rev-vdW-DF2//r2SCAN+rVV10 run on Cl/Ru(10-10) with 1.1 Cl atoms nm⁻² adsorbed on the originally clean surface, reaction HCl(g) → Cl(surface) + 1/2 H2(g), periodic surface cell, 0.92 nm² in area (remark: r2SCAN+rVV10 missed its lab check; its electronic state is in doubt; r2SCAN+rVV10's magnetism here may be an artefact) finished: mean differential reaction energy over the range from zero to this coverage = -1.76 eV
RPA@PBEsol//r2SCAN+rVV10 run on initially clean, unterminated 4H-SiC(11-20) after adsorbing 7.5 nm⁻² of S, reaction H2S(g) → S(surface) + H2(g), periodic surface cell, 1.07 nm² in area (remark: r2SCAN+rVV10 missed its lab check on metals) finished: mean differential reaction energy over the range from zero to this coverage = -1.32 eV
RPBE//r2SCAN+rVV10 run on initially bare Si0.5Ge0.5(100), with buckled dimers (p(2×2)), after adsorbing 9.8 O per nm², reaction H2O(g) → O(surface) + H2(g), 1.23 nm² cell (remark: r2SCAN+rVV10 missed its lab check on metals; a rebuilt layer, which a real surface needn't reach; one random arrangement of the alloy) finished: mean differential reaction energy over the range from zero to this coverage = -1.19 eV
r2SCAN+rVV10 run on Cl/Au(111) with 10.3 Cl atoms nm⁻² adsorbed on the originally clean surface, reaction Cl(g) → Cl(surface), periodic surface cell, 0.87 nm² in area (remark: this method missed its lab check; a rebuilt layer, which a real surface needn't reach) finished: mean differential reaction energy over the range from zero to this coverage = -2.31 eV
r2SCAN+rVV10 run on initially clean β-Si₃N₄(10-10) with 3.0 N/nm² replaced by Br (3 Br per N), reaction N(surface) + 3/2 Br2(g) → 3 Br(surface) + 1/2 N2(g), periodic surface cell, 1.32 nm² in area (remark: not checked against measurements; a rebuilt layer, which a real surface needn't reach; this coverage is unstable against its neighbours, or a lower structure was missed) finished: mean differential reaction energy over the range from zero to this coverage = -4.35 eV
r2SCAN+rVV10 run on initially bare Nb(110), after adsorbing 6.5 Br per nm², reaction Br(g) → Br(surface), 0.92 nm² cell (remark: this method missed its lab check) finished: mean differential reaction energy over the range from zero to this coverage = -4.55 eV
r2SCAN+rVV10 run on bare m-ZrO₂(001) + 8.4 HCl(ads)/nm² in a rearranged geometry, reaction HCl(g) → HCl(surface, split or whole), periodic surface cell, 1.07 nm² in area (remark: not checked against measurements; a rebuilt layer, which a real surface needn't reach) finished: mean differential reaction energy over the range from zero to this coverage = -1.48 eV, avg. reaction energy, initial coverage 5.6 nm⁻², final coverage as stated = -0.92 eV
RPBE//r2SCAN+rVV10 run on initially bare rutile SnO2(110), after adsorbing 1.6 HF per nm², reaction HF(g) → HF(surface, split or whole), 1.29 nm² cell (remark: not checked against measurements; sensitive to the slab's thickness) finished: mean differential reaction energy over the range from zero to this coverage = -1.51 eV, avg. reaction energy, initial coverage 0.8 nm⁻², final coverage as stated = -1.52 eV
RPBE//r2SCAN+rVV10 run on Cl-substituted hydroxylated MgO(111) (13.1 bridging OH/nm² before substitution, 13.1 OH/nm² replaced), reaction OH(surface) + HCl(g) → Cl(surface) + H2O(g), periodic surface cell, 0.92 nm² in area (remark: not checked against measurements; a rebuilt layer, which a real surface needn't reach) finished: avg. reaction energy, initial coverage 9.8 nm⁻², final coverage as stated = 0.18 eV
r2SCAN+rVV10 run on initially clean ZrN(100) after adsorption of 19.1 Cl atoms per nm², reaction HCl(g) → Cl(surface) + 1/2 H2(g), periodic surface cell, 0.84 nm² in area (remark: not checked against measurements; a rebuilt layer, which a real surface needn't reach; its electronic state is in doubt; the slab may be too thin) finished: mean differential reaction energy over the range from zero to this coverage = -1.54 eV
rev-vdW-DF2//r2SCAN+rVV10 run on initially bare Ta(110), after adsorbing 6.5 Cl per nm², reaction 1/2 Cl2(g) → Cl(surface), 0.92 nm² cell (remark: r2SCAN+rVV10 missed its lab check) finished: mean differential reaction energy over the range from zero to this coverage = -3.28 eV, avg. reaction energy, initial coverage 4.3 nm⁻², final coverage as stated = -3.12 eV
r2SCAN+rVV10 run on initially clean GaAs(110) after adsorption of 22.2 F atoms per nm², reaction F(g) → F(surface), periodic surface cell, 1.35 nm² in area (remark: this method missed its lab check on metals; a rebuilt layer, which a real surface needn't reach) finished: mean differential reaction energy over the range from zero to this coverage = -4.29 eV